pseudomorphic Nb on Ir(111) was studied in rev-vdW-DF2 (remark: the same calculation in r2SCAN+rVV10 missed its lab check on wetting), where its energy per atom to add monolayer 1 from the unstrained bulk metal (negative if it wets) equals -0.17 eV, its energy per atom to add monolayer 2 from the unstrained bulk metal equals 0.18 eV, its energy per atom to add monolayer 3 from the unstrained bulk metal equals 0.36 eV, its change in surface energy from the first monolayer, against the bulk metal equals -0.42 J/m² and its energy per atom to bury the first monolayer under the substrate's top layer equals -0.85 eV.

the gas-phase ligand exchange Ti(N(CH3)2)4 + SiH2Cl2 → Ti(N(CH3)2)3Cl + SiH2ClN(CH3)2 was studied in transition-state theory with Eckart tunneling on r2SCAN-D4//ωB97X-D3(BJ) (remark: not checked against measurements; overstated, as the saddle lies below the reactants), where its log10 of the rate constant in cm³ molecule⁻¹ s⁻¹ (100 °C, high-pressure limit) equals -18.6, its log10 of the rate constant in cm³ molecule⁻¹ s⁻¹ (200 °C, high-pressure limit) equals -18.2, its log10 of the rate constant in cm³ molecule⁻¹ s⁻¹ (300 °C, high-pressure limit) equals -17.9 and its log10 of the rate constant in cm³ molecule⁻¹ s⁻¹ (400 °C, high-pressure limit) equals -17.7.

H2O adsorbed on Si(100)-(2×1), with one H on each dimer atom (coverage 0.85 per nm², intact) was studied in RPA+rSE@PBEsol//r2SCAN+rVV10 (remark: not checked against measurements), where its adsorption energy (negative if bound) equals -0.26 eV.

Within ωB97M-V//ωB97X-D3(BJ), the gas-phase dissociative electron attachment e⁻ + Ni(EtCp)2 → Ni(EtCp) + EtCp⁻ (remark: not checked against measurements) is found to have a thermochemical threshold energy at 0 K of 1.79 eV.